ScAg2Zn in P4mm, tetragonal, V_Sc^{×} center, supercell of 32 atoms by r²SCAN → electronic density of states near the Fermi level (within about 0.4 eV) 0.531 states/eV per atom
Mg2La2Sb2N in I4/mmm, tetragonal by DFT-LDA → electronic density of states near the Fermi level (within about 0.2 eV) 0.312 states/eV per atom
Ca7PbO4Po4 in I-42m, tetragonal by GGA-PBEsol → reciprocal of the direction-averaged inverse hole effective mass 0.409 m_e, mixing energy relative to Pb2OPo and Ca2OPo in the P4/nmm structure 28.87 meV atom⁻¹
Ga3BN3P in P3m1, (11-20) surface, 6.4 Å film by r²SCAN+rVV10 → CBM depth below vacuum 3.90 eV
La2LuScO6 in P-6m2, S substituting for O (next to 3 Lu), 1 in 24 by GGA-PBEsol → calculated maximum bandgap in the neighbourhood of the Fermi energy 2.526 eV, calculated energy gap between occupied and unoccupied states 2.526 eV
monoclinic AlNbO4 by GW (G₀W₀@r²SCAN) → calculated maximum bandgap in the neighbourhood of the Fermi energy 5.678 eV, calculated energy gap between occupied and unoccupied states 5.678 eV
Y2PdGa in Fm-3m, cubic, La_Y center, substitution level 1/16 by GGA-PBEsol → energy of substitution 0.43 eV
NbSe2 in P63/mmc, hexagonal by DFT-LDA → electronic density of states near the Fermi level (within about 0.4 eV) 0.617 states/eV per atom
VPt3 in P63/mmc, hexagonal, (0001) surface plane, 6.7 Å thick film by AM05 (remark: doubtful) → electron work function 5.34 eV
HfPt2O6 in P-31m by r²SCAN+D3(BJ) → calculated direct band gap 2.108 eV
orthorhombic MgGeN2 in Pna21, Ga substituting for Mg, 1 in 8 by r²SCAN → lattice parameter a 5.531 angstrom, unit-cell edge length b 6.591 angstrom, c lattice constant 5.197 angstrom, average of the 4 shortest interatomic distances from the doping site 2.001 angstrom, change in cell volume per atom 0.889 %
CaZn4Si3 in P4/mmm, tetragonal, V_Ca^{×} center, supercell of 32 atoms by r²SCAN → mean radial displacement of the defect's first coordination shell (positive outward) -0.043 angstrom, largest displacement of a host atom 0.081 angstrom
Ba2OsH6 in Fm-3m, cubic by GGA-PBEsol → atomic volume 14.0 Å³/atom
Sr7Ag3 in P63mc, hexagonal by optPBE-vdW → electronic density of states near the Fermi level (within about 0.4 eV) 0.878 states/eV per atom
gamma-PbGe4O9, In_Ge center (site 3 of 3), substitution level 1/8 by DD-RSH-CAM → calculated maximum bandgap in the neighbourhood of the Fermi energy 4.030 eV, calculated energy gap between occupied and unoccupied states 1.478 eV, total magnetization of the cell 1 Bohr magnetons, largest local spin magnetic moment μ_spin 0.197 Bohr magnetons
ZrNbW4 in F-43m, cubic, Hf_Zr center, substitution level 1/4 by rev-vdW-DF2 → electronic density of states near the Fermi level (within about 0.4 eV) 0.607 states/eV per atom
WAlO4 in Cmmm, orthorhombic, (010) surface plane, 6.6 Å thick film by r²SCAN+rVV10 → electronic density of states near the Fermi level (within about 0.2 eV) 0.401 states/eV per atom
EuIrAl4Si2 in P4/mmm, La substituting for Eu, 1 in 4 by r²SCAN → energy of substitution -0.39 eV
alpha-cristobalite BeF2, F_i^{×} center, supercell of 48 atoms by r²SCAN+D3(BJ) → total magnetization of the cell 1 Bohr magnetons, largest local spin magnetic moment μ_spin 0.370 Bohr magnetons
CaGa4 in P-1, neutral Ga vacancy (site 1 of 2), 25-atom cell, Ga-rich by PET-OMAD-S (machine-learned potential) → defect formation enthalpy ΔHf 0.61 eV
UI2O8 in P21/c, monoclinic, P_O center (site 2 of 4), substitution level 1/32 by r²SCAN → energy of substitution 6.30 eV
Ba2Se3 in Cmc21, orthorhombic, (010) surface plane, 17.6 Å thick film by GGA-PBEsol → ionization potential 4.25 eV
CdGePAs in Cc, Se substituting for P, 1 in 8 by r²SCAN → energy of substitution 0.33 eV
ScIn2Ga3N6 in P3m1, trigonal, Ge_N center (next to 3 Ga and 1 Sc), substitution level 1/24 by DFT-LDA (remark: doubtful) → total magnetization of the cell 0.128 Bohr magnetons, largest local spin magnetic moment μ_spin 0.030 Bohr magnetons